With PET-MAD-S 1.6+D3(BJ) (machine-learned potential), we obtain for Mg3RbKGeP4 (space group P2) (ε_[001] = -1.2%, uniaxial) an average volume per atom of 24.3 Å3/atom.

With BEEF-vdW, we obtain for HRhS2 (space group Pmn21) (+1% biaxial strain in the (010) plane) an average volume per atom of 17.5 Å3/atom.

With r2SCAN+rVV10+SOC, we obtain for Hg2Cd3SSe4 (space group R3m) an average volume per atom of 27.8 Å3/atom.

With HISS, we obtain for SnHf2Sb3 (space group P-4m2) ((100)-plane biaxial strain: +1.5%) an average volume per atom of 23.8 Å3/atom.

Calculations on BeHgZn2S4 (space group R3m) with PBEsol yield an average volume per atom of 19.3 Å3/atom.

Calculations on In4Cd3ZnMg4 (space group P-43m) with PBEsol yield an average volume per atom of 23.7 Å3/atom.

With BEEF-vdW, we obtain for TiHf2C3 (space group I4/mmm) an average volume per atom of 11.9 Å3/atom.

With PBEsol, we obtain for LaAgMgIn4 (space group P4/mmm) an average volume per atom of 24.6 Å3/atom.